compound & case & method & remark & segregation energy from the ninth to the sixth atomic layer, negative if favourable [eV] \\
\hline
clean Si(001)-2×1 at an in-plane strain of −1.5% & neutral Pb atom on Si's site, 2.29 nm² simulation cell & RPBE//r²SCAN+rVV10 & r2SCAN+rVV10 missed its lab check & -0.04 \\